[r2SCAN+D3(BJ)-ATM] CaSiN2 (Pna21), Ge substituting for N (site 2 of 2), 1 in 16: net spin magnetisation per cell = 1 μB, maximum atom-resolved spin moment = 0.192 μB
[HSE06] SrNi2F6 (P-31m): formation energy from the elements = -3.02 eV/atom
[HISS] La3Co3Ni3As5P (P1, triclinic), mid pair (remark: doubtful: it includes the strain energy of another functional's geometry): defect pairing energy (negative when pairing is favourable) = 0.244 eV
[r2SCAN] tetragonal Cu3AsS4, Si_As, 1-in-4 replacement: ΔE_sub = -2.12 eV
[PBEsol] SrZnOTe (Cmc21), (100) surface, 4.2 Å film: surface energy = 0.52 J/m²
[PBEsol] InSbSe3, neutral Se vacancy (next to 1 In and 2 Sb) in a sheet, 20-atom cell: computed width of the largest electronic gap close to EF = 0.286 eV, computed E_gap (HOMO-LUMO) = 0.075 eV
[GAM] LiBaGaP2 (C2/m, monoclinic), (110) slab, slab thickness = 7.6 Å (remark: doubtful: it includes the strain energy of another functional's geometry): surface energy = 0.68 J/m²
[RS-DDH] Hf5SSe9 (P3m1, trigonal), Se_S^{0}, 60 atoms per supercell: computed width of the largest electronic gap close to EF = 1.028 eV, computed E_gap (HOMO-LUMO) = 1.028 eV
[HSE06] Fe2RhPd (P4/mmm, tetragonal): maximum atom-resolved spin moment = 3.701 μB
[HSE06] Ir8SiO15 (P1, triclinic), widely separated impurity pair: N(E) within ~0.4 eV of EF = 0.426 states/eV per atom
[PBEsol] VRu2Si (P4/mmm, tetragonal) (remark: doubtful): N(E) within ~0.4 eV of EF = 1.033 states/eV per atom, spin polarization near EF = 27.80 %
[MS-B86bl] SrLaCuTe3 (Cmcm), Zn substituting for Cu, 1 in 6 (remark: doubtful: it includes the strain energy of another functional's geometry): ΔE_sub = 0.45 eV